Calculated properties

According to DFT-r2SCAN, Eu2Au6Al3 [R-3c] has a shear modulus μ of 30.7 GPa, a Young's modulus E of 83.4 GPa, a Poisson coefficient of 0.36, a density ρ of 11.7 g/cm³, a bulk modulus (K) of 98.2 GPa and a universal anisotropy index A^U of 0.37.
According to DFT-r2SCAN, rhombohedral Cr2IrN [R3m, no. 160] has a shear modulus μ of 155 GPa, a Young's modulus E of 379 GPa, a Poisson coefficient of 0.23, a density ρ of 11.6 g/cm³, a bulk modulus (K) of 229 GPa and a universal anisotropy index A^U of 0.11.
According to DFT-r2SCAN, tetragonal AlCo2Ir2MgTi2 [P-4m2, no. 115] has a shear modulus μ of 89.3 GPa, a Young's modulus E of 231 GPa, a Poisson coefficient of 0.29, a density ρ of 9.84 g/cm³, a bulk modulus (K) of 185 GPa and a universal anisotropy index A^U of 0.57.
At the DFT-r2SCAN level, tetragonal CoLaOP [P4/nmm, no. 129] shows a shear modulus μ of 57.9 GPa, a Young's modulus E of 147 GPa, a Poisson coefficient of 0.27, a density ρ of 6.22 g/cm³, a bulk modulus (K) of 107 GPa and a universal anisotropy index A^U of 0.41.